Calculated properties

Formula & Space group & System & Theory & Remark & Result & experiment \\
\hline
HfTiO$_{4}$ (hafnium titanate) & P2$_{1}$2$_{1}$2 & $\mathrm{Zr_{Hf}}$, 1 in every 4 substituted & MACE-MPA-0 (machine-learned potential) & - & substitution energy E$_{sub}$ 0.70 eV & - \\
fcc Ir & Fm-3m & (111) surface, 4.5 Å film & PET-MAD-S 1.6 (machine-learned potential) & - & surface energy per unit area 2.48 J/m² & - \\
GaInSSe & P$\bar{3}$m1 & 2D sheet, 2-layer & PBE+D3 & - & E$_{vac}$ − E$_{CBM}$ 4.58 eV & - \\
GaSe (gallium selenide) & - & $\mathrm{V_{Se}}^{0}$ in a sheet, periodic cell with 36 atoms & HSE06@PBE & doubtful: differences from other cells or methods may come from unequal k-meshes, smearings or other settings & computed widest band gap in the vicinity of the Fermi level 1.181 eV; computed energy of the lowest unoccupied state relative to the highest occupied state 1.181 eV & - \\
AlAs$_{3}$GaIn(010) & Imm2 & film thickness 8.2 Å & DFT-PBE & - & E$_{vac}$ − E$_{CBM}$ 3.86 eV & - \\
MoRu(11$\bar{2}$0) & P$\bar{6}$m2 & film thickness 9.6 Å & DFT-PBEsol & - & near-Fermi-level density of states (DOS, window half-width ≈ 0.2 eV) 1.022 states/eV per atom & - \\
Ru$_2$CeSi$_2$ & #139 & - & DFT-PBEsol & - & spin polarization near E$_{F}$ 19.26 %; maximum site-projected spin moment 0.245 Bohr magnetons & - \\
MoS$_{4}$V & P$\bar{6}$m2 & $\mathrm{Fe_{V}}$, 1 in every 4 substituted & PBE+D3(BJ) & doubtful & total spin magnetic moment of the cell 0.000 Bohr magnetons & - \\
Si$_{2}$TiZr & Pmc2$_{1}$ & - & DFT-PBE & doubtful: it includes the strain energy of another functional's geometry & enthalpy of formation -0.82 eV per atom & - \\
MoTe$_{4}$W & P$\bar{6}$m2 & $\mathrm{Nb_{Mo}}$, 1 in every 4 substituted & DFT-PBE & - & computed widest band gap in the vicinity of the Fermi level 0.565 eV; computed energy of the lowest unoccupied state relative to the highest occupied state 0.000 eV & - \\
wurtzite zinc selenide(10$\bar{1}$0) & P6$_{3}$mc & film thickness 13.8 Å & LAK & - & computed direct gap E$_{g}$,dir 2.515 eV & bulk ZnSe (wurtzite, P63mc): band gap 2.83 eV \\
MoReS4 & Cm & sheet, 3 layers & optB88-vdW & - & near-Fermi-level density of states (DOS, window half-width ≈ 0.2 eV) 0.514 states/eV per atom & - \\